First-principles data

With r2SCAN+rVV10, we obtain for the (1 0 3) surface of Ba2Zn (I4/mmm, #139) (outermost layer Ba, subsurface Zn) a tensile surface stress τ averaged over in-plane directions of 0.1 N/m.
Calculations on the (10-11) surface of Ca2RhZn3 (R-3m, #166) (outermost layer half a layer of Zn, subsurface Ca) with r2SCAN yield a tensile surface stress τ averaged over in-plane directions of 1.9 N/m.